First-principles data

Crystal	Space group	Functional	Result
Cu2MgThSe4	P-3m1, no. 164	DFT-r2SCAN	average volume per atom 23.3 A^3/atom
CsK2Au3Bi2	R-3m	r2SCAN+rVV10	calculated density 7.94 g cm⁻³; energy relative to the most stable decomposition products -15 meV/atom; cohesive energy (E_coh) 2.83 eV atom⁻¹